First-principles data

We ran HSE06 on Sr6SiGeO2 (Pmn21) (remark: doubtful: it includes the strain energy of another functional's geometry) and found that its formation energy referenced to the Pnma phases of Sr3SiO and Sr3GeO is 0.003 meV/atom.